trigonal AlB5N6 in P3m1, no. 156, at 10 GPa / HSE06+BSE / binding energy Eb of the lowest-energy direct exciton 0.795 eV / optical gap (lowest bright exciton) 5.457 eV / index of refraction at 589 nm (excitons included) 2.200
Cs2P2SO5 in Imm2 / HSE06+BSE / binding energy Eb of the lowest-energy direct exciton 2.434 eV / optical gap (lowest bright exciton) 4.710 eV / index of refraction at 589 nm (excitons included) 1.696